We ran HSE on the point defect Sn_Ba in rhombohedral BTO and found that its shortest Sn–O bond length, q = +2 is 2.03 Å, its displacement of Sn from the lattice site in charge state +2 is 0.90 Å, its shortest Sn–O bond length, q = 0 is 2.25 Å and its displacement of Sn from the lattice site in charge state 0 is 0.49 Å.